Computed values

formula; symmetry; system; method; remark; isotropic ²⁷Al HFCC [MHz]; ²⁷Al anisotropic hyperfine constant b (A∥ = a + 2b) [MHz]
AlN; -; Mn on the Al site, charge +2, spin 1, about C3v symmetry, nucleus: Al with 4 N at 1.89 Å, 5.02 Å from the atom with the most spin; r2SCAN on HSE06 geometries; the isotropic part lacks core polarization; -0.47; 0.15
α-Al₂O₃; R3̄c, rhombohedral; Pt interstitial, charge +1, spin 1/2, about C1 symmetry, nucleus: Al with 6 O at 1.84 to 2.01 Å, 4.0 Å from the atom with the most spin; DD-PBE0 on HSE06 geometries; the isotropic part lacks core polarization; 11.6; 1.34